Compound, System, Method, Remark, Quadrupole coupling C_Q of ⁶⁷Zn [MHz]
amorphous InGaZnO4 with a low mass density of 4.75 g cm⁻³, "Zn atom (bonded to 4 O; 2.63 Å from the defect) at interstitial H (charge -1; as a hydroxyl; nearest metals Ga at 2.4 Å, Zn at 2.6 Å, In at 2.6 Å, Ga at 3.0 Å and Ga at 3.1 Å)", HSE06 on r2SCAN geometries, "such values missed their lab check; a learned potential made the glass; metals trap two of the electrons, and in HSE06 such forms are almost never as stable as charge +1; includes a lasting rearrangement of the glass", 52.0